Computed values

r2SCAN meta-GGA gives the Zr_{Y} defect in YCu2O4 (I41/a) (1 in 4) an electronic density of states near the Fermi level (within about 0.4 eV) of 0.202 states/eV per atom, a spin polarisation of the electronic states near the Fermi level of 85.92 %, a total magnetization of the cell of 5 μB and a maximum site-projected spin moment of 0.526 μB.

DFT-LDA gives a neutral H interstitial in Ca5Ge3H (I4/mcm) (36-atom cell) an electronic density of states near the Fermi level (within about 0.4 eV) of 0.449 states/eV per atom.

HSE06 hybrid DFT gives the Zn_{Al} defect in CoNi3Al4 (Cmmm) (12.5% Zn) an electronic density of states near the Fermi level (within about 0.4 eV) of 0.235 states/eV per atom, a spin polarisation of the electronic states near the Fermi level of 3.94 %, a total magnetization of the cell of 3.631 μB and a maximum site-projected spin moment of 1.445 μB.

r2SCAN meta-GGA predicts that the Si_{In} defect in L12 UIn3 (1 in 24) has an electronic density of states near the Fermi level (within about 0.4 eV) of 0.530 states/eV per atom and a total magnetization of the cell of 0.000 μB.

rev-vdW-DF2 predicts that Ti2IrNiCu2Al2 (P-4m2) has an electronic density of states near the Fermi level (within about 0.4 eV) of 0.568 states/eV per atom.

HSE06 hybrid DFT gives the Li_{Fe} defect (8-fold site) in xifengite (Fe5Si3) (10% Li) an electronic density of states near the Fermi level (within about 0.4 eV) of 0.208 states/eV per atom, a spin polarisation of the electronic states near the Fermi level of -16.52 %, a total magnetization of the cell of 19.01 μB and a maximum site-projected spin moment of 2.656 μB.

DFT-LDA predicts that the neutral V_{Ti} defect in Ti3Pd4 (R-3) (28-atom cell) has an electronic density of states near the Fermi level (within about 0.4 eV) of 1.112 states/eV per atom.

GGA-PBEsol predicts that Fe3Co3Ni2 (Fmmm) (remark: doubtful) has an electronic density of states near the Fermi level (within about 0.4 eV) of 1.093 states/eV per atom and a spin polarisation of the electronic states near the Fermi level of -26.80 %.

HSE12s predicts that La5B2N4O2 (P-1) has an electronic density of states near the Fermi level (within about 0.4 eV) of 0.203 states/eV per atom.

GGA-PBEsol predicts that the neutral La_{Co} defect in La2CoCuO6 (R-3) (40-atom cell) has an electronic density of states near the Fermi level (within about 0.4 eV) of 0.509 states/eV per atom, a spin polarisation of the electronic states near the Fermi level of -44.57 %, a total magnetization of the cell of 4.377 μB and a maximum site-projected spin moment of 0.860 μB.

HSE12 predicts that YbAgGe (P-62m) has an electronic density of states near the Fermi level (within about 0.4 eV) of 0.469 states/eV per atom.

DFT-LDA gives Y5Ge3 (P63/mcm) an electronic density of states near the Fermi level (within about 0.4 eV) of 0.671 states/eV per atom.

GGA-PBEsol gives the neutral V_{Si} defect (next to 1 Pd, 6 Ru and 2 Zr) in Zr2Ru3PdSi3 (Amm2) (36-atom cell) an electronic density of states near the Fermi level (within about 0.4 eV) of 0.559 states/eV per atom.

OFR2 gives RuPtO4 (P21/c) an electronic density of states near the Fermi level (within about 0.4 eV) of 0.481 states/eV per atom.

TM predicts that HfWTi2O8 (P-4m2) has an electronic density of states near the Fermi level (within about 0.4 eV) of 0.231 states/eV per atom.

AM05 predicts that Mg14InBi (P4/mmm) has an electronic density of states near the Fermi level (within about 0.4 eV) of 0.418 states/eV per atom.